We ran rev-vdW-DF2 on *ScCl$_2$ → *ScCl + *Cl on the Al/Sc-terminated Al$_3$Sc(111) facet and found that its Sc-Cl distance in the transition state (breaking bond) is 3.76 Å, its magnitude of the transition state's imaginary frequency (rigid slab) is 46 cm-1, its net Bader charge on the adsorbate in the transition state is -0.31 e and its zero-point correction to the forward barrier is -0.01 eV.